We ran r2SCAN+rVV10 on cubic rocksalt (B1) ZnO with sodium and gallium substituting 8.33% and 8.33% of the cations, respectively (fully relaxed Zn40Na4Ga4O48 supercell, one special quasi-random structure) and found that its average effective coordination number of Zn is 5.8, its mean bond distance of Zn to its bonded neighbours is 2.125 Å, its average effective coordination number of Ga is 5.9, its mean bond distance of Ga to its bonded neighbours is 2.015 Å, its average effective coordination number of Na is 6.0 and its mean bond distance of Na to its bonded neighbours is 2.260 Å.
When wurtzite-type ZnS with calcium substituted on 33.3% of the cation sites (fully relaxed Zn32Ca16S48 supercell, one special quasi-random structure) is calculated with r2SCAN+rVV10, the average effective coordination number of Zn is 3.9, the mean bond distance of Zn to its bonded neighbours is 2.350 Å, the average effective coordination number of Ca is 4.4, the mean bond distance of Ca to its bonded neighbours is 2.711 Å, the average effective coordination number of S is 3.6 and the mean bond distance of S to its bonded neighbours is 2.412 Å.